Calculated properties

the gas-phase reaction Cu(nacnac)(NH3) → Cu(nacnac) + NH3 (nacnac: N,N'-dimethyl-2,4-pentanediiminato) was studied in a collision-limit estimate on r2SCAN-D4//PBE0-D3(BJ) (remark: not checked against measurements), where its upper-limit estimate of log10(k∞ / s⁻¹) at T = 200 °C equals 8.6, its upper-limit estimate of log10(k∞ / s⁻¹) at T = 300 °C equals 10.1 and its upper-limit estimate of log10(k∞ / s⁻¹) at T = 400 °C equals 11.1.

the gas-phase reaction V(iPr)4 → V(iPr)3 + iPr was studied in a collision-limit estimate on ωB97M-V//PBE0-D3(BJ) (remark: not checked against measurements), where its upper-limit estimate of log10(k∞ / s⁻¹) at T = 200 °C equals 0.1.

Within a collision-limit estimate on CCSD(T)//PBE0-D3(BJ), the gas-phase reaction Sn(allyl)2 → Sn(allyl) + allyl (remark: not checked against measurements; the program warned about an electronic state) is found to have an upper-limit estimate of log10(k∞ / s⁻¹) at T = 200 °C of -1.1.

the gas-phase reaction [InMe2(OiPr)]2 → 2 InMe2(OiPr) was studied in a collision-limit estimate on CCSD(T)//PBE0-D3(BJ) (remark: not checked against measurements), where its upper-limit estimate of log10(k∞ / s⁻¹) at T = 200 °C equals -2.8 and its upper-limit estimate of log10(k∞ / s⁻¹) at T = 300 °C equals 1.4.

Within a collision-limit estimate on ωB97M-V//PBE0-D3(BJ), the gas-phase reaction AlMeCl2(NHMe2) → AlMeCl2 + HNMe2 (remark: not checked against measurements) is found to have an upper-limit estimate of log10(k∞ / s⁻¹) at T = 200 °C of 2.0, an upper-limit estimate of log10(k∞ / s⁻¹) at T = 300 °C of 5.0 and an upper-limit estimate of log10(k∞ / s⁻¹) at T = 400 °C of 7.0.

the gas-phase reaction [Zn(OMe)2]2 → 2 Zn(OMe)2 was studied in a collision-limit estimate on ωB97M(2)//PBE0-D3(BJ) (remark: not checked against measurements), where its upper-limit estimate of log10(k∞ / s⁻¹) at T = 200 °C equals 0.0, its upper-limit estimate of log10(k∞ / s⁻¹) at T = 300 °C equals 3.3 and its upper-limit estimate of log10(k∞ / s⁻¹) at T = 400 °C equals 5.6.

the gas-phase reaction HfF(OMe)3 → HfF(OMe)2 + OMe was studied in a collision-limit estimate on ωB97M-V//PBE0-D3(BJ) (remark: not checked against measurements), where its upper-limit estimate of log10(k∞ / s⁻¹) at T = 200 °C equals -34.4, its upper-limit estimate of log10(k∞ / s⁻¹) at T = 300 °C equals -24.9 and its upper-limit estimate of log10(k∞ / s⁻¹) at T = 400 °C equals -18.3.

Within a collision-limit estimate on CCSD(T)//PBE0-D3(BJ), the gas-phase reaction In(OAc)3 → In(OAc)2 + OAc (remark: not checked against measurements; the program warned about an electronic state) is found to have an upper-limit estimate of log10(k∞ / s⁻¹) at T = 200 °C of -25.1, an upper-limit estimate of log10(k∞ / s⁻¹) at T = 300 °C of -17.1 and an upper-limit estimate of log10(k∞ / s⁻¹) at T = 400 °C of -11.5.

Within a collision-limit estimate on r2SCAN-D4//PBE0-D3(BJ), the gas-phase reaction Sr(C5Me5)2 → Sr(C5Me5) + C5Me5 (remark: not checked against measurements) is found to have an upper-limit estimate of log10(k∞ / s⁻¹) at T = 200 °C of -14.3, an upper-limit estimate of log10(k∞ / s⁻¹) at T = 300 °C of -8.4 and an upper-limit estimate of log10(k∞ / s⁻¹) at T = 400 °C of -4.3.

the gas-phase reaction Ru(CO)4(py) → Ru(CO)4 + pyridine (py: pyridine) was studied in a collision-limit estimate on PBE0-D3(BJ) (remark: not checked against measurements), where its upper-limit estimate of log10(k∞ / s⁻¹) at T = 200 °C equals 6.9.

Within a collision-limit estimate on ωB97M-V//PBE0-D3(BJ), the gas-phase reaction BMe2(CF3) → BMe2 + CF3 (remark: not checked against measurements) is found to have an upper-limit estimate of log10(k∞ / s⁻¹) at T = 200 °C of -30.3, an upper-limit estimate of log10(k∞ / s⁻¹) at T = 300 °C of -21.6 and an upper-limit estimate of log10(k∞ / s⁻¹) at T = 400 °C of -15.5.